Computed values

Crystal	Symmetry	Case	Functional	Result
MnFeGa intermetallic	Pnma, No. 62	-	DFT (PBEsol)	average DOS within approximately ±0.4 eV of the Fermi level 0.683 states/eV per atom; spin polarization near the Fermi level -0.42 %; Hill-averaged shear modulus GH 74.36 GPa; Young's modulus (Voigt–Reuss–Hill average) 192.1 GPa; maximum local spin moment 2.838 μB; Hill-averaged Poisson ratio 0.292
Pt4NiGa intermetallic	Cmmm, No. 65	magnetic moments reversed on every other (010) plane	DFT (PBEsol)	average DOS within approximately ±0.4 eV of the Fermi level 0.847 states/eV per atom; maximum local spin moment 0.349 μB; E − E(FM start) -7.88 meV per Ni atom